First-principles data

BeZnSi2P4 (space group Aem2, No. 39); PET-MAD-S 1.6 (machine-learned potential); transverse elastic wave velocity in the polycrystal 4.450 km s⁻¹; elastic Debye temperature θ_D 560.9 K
CoNi3 (space group P4/nmm, No. 129); r²SCAN; transverse elastic wave velocity in the polycrystal 3.434 km s⁻¹; elastic Debye temperature θ_D 519.6 K
MnCoPt2Ni2 (space group P2/m, No. 10); PBEsol; transverse elastic wave velocity in the polycrystal 2.605 km s⁻¹; elastic Debye temperature θ_D 374.0 K
CsRbZnH4 (space group Cmcm); PBEsol; transverse elastic wave velocity in the polycrystal 1.730 km s⁻¹; elastic Debye temperature θ_D 222.7 K
La2YIn3S6 (space group C2/m, No. 12); PBEsol; transverse elastic wave velocity in the polycrystal 2.169 km s⁻¹; elastic Debye temperature θ_D 241.4 K
Co2PdPtNi5 (space group P-1, No. 2), 100% unlike-species pairs, P-1 ordering; PET-OMat-S (machine-learned potential); transverse elastic wave velocity in the polycrystal 2.795 km s⁻¹; elastic Debye temperature θ_D 406.6 K
Co3Sn4 (space group R-3m, No. 166), fixed Rh3Sn4 cell; PBEsol; transverse elastic wave velocity in the polycrystal 1.530 km s⁻¹; elastic Debye temperature θ_D 193.6 K
TiPtSi (space group P63mc); optPBE-vdW; transverse elastic wave velocity in the polycrystal 2.602 km s⁻¹; elastic Debye temperature θ_D 346.3 K
CsLiZrF6 (space group P-31c, No. 163); PET-MAD-S 1.6+D3(BJ) (machine-learned potential); transverse elastic wave velocity in the polycrystal 1.804 km s⁻¹; elastic Debye temperature θ_D 228.7 K
Ir2CoAl3 (space group P4/mmm, No. 123); r²SCAN; transverse elastic wave velocity in the polycrystal 3.461 km s⁻¹; elastic Debye temperature θ_D 489.5 K
Ni7Ag2 (space group P-62m, No. 189), fixed Ni7Cu2 cell; PBEsol; transverse elastic wave velocity in the polycrystal 2.125 km s⁻¹; elastic Debye temperature θ_D 326.6 K
Pd3Au (space group Cmmm, No. 65); r²SCAN; transverse elastic wave velocity in the polycrystal 1.657 km s⁻¹; elastic Debye temperature θ_D 223.4 K
PtNi3Cu2 (space group P-3m1, No. 164); r²SCAN; transverse elastic wave velocity in the polycrystal 2.660 km s⁻¹; elastic Debye temperature θ_D 390.3 K
Al3Se2S (space group C2/c, No. 15); PET-MAD-S 1.6 (machine-learned potential); transverse elastic wave velocity in the polycrystal 3.001 km s⁻¹; elastic Debye temperature θ_D 374.2 K
Co2P (space group Fm-3m, No. 225); LDA; transverse elastic wave velocity in the polycrystal 4.035 km s⁻¹; elastic Debye temperature θ_D 606.9 K
Ru2Co2Ni (space group I4mm, No. 107); PBEsol; transverse elastic wave velocity in the polycrystal 3.729 km s⁻¹; elastic Debye temperature θ_D 545.9 K
Rb2Ag2HfS4 (space group C222, No. 21); r²SCAN; transverse elastic wave velocity in the polycrystal 1.616 km s⁻¹; elastic Debye temperature θ_D 177.7 K
Ti3Pt2NiSi3 (space group Cm, No. 8); SevenNet-l3i5 (machine-learned potential); transverse elastic wave velocity in the polycrystal 2.463 km s⁻¹; elastic Debye temperature θ_D 327.4 K
Ga2AlN2P (space group Imm2); r²SCAN; transverse elastic wave velocity in the polycrystal 4.350 km s⁻¹; elastic Debye temperature θ_D 600.4 K
Pt4Mn3Fe (space group I4/mmm, No. 139); r²SCAN (remark: not the ground state); transverse elastic wave velocity in the polycrystal 2.330 km s⁻¹; elastic Debye temperature θ_D 316.4 K
CoPtCu6 (space group P-6m2, No. 187); PBEsol; transverse elastic wave velocity in the polycrystal 2.237 km s⁻¹; elastic Debye temperature θ_D 329.4 K
Nb3Cr (space group P63/mmc, No. 194); PBEsol; transverse elastic wave velocity in the polycrystal 2.734 km s⁻¹; elastic Debye temperature θ_D 359.7 K
MnRu4Ge3 (space group I4/mmm, No. 139); r²SCAN; transverse elastic wave velocity in the polycrystal 2.595 km s⁻¹; elastic Debye temperature θ_D 365.4 K
Zn5STe4 (space group Imm2); PBEsol; transverse elastic wave velocity in the polycrystal 2.144 km s⁻¹; elastic Debye temperature θ_D 240.6 K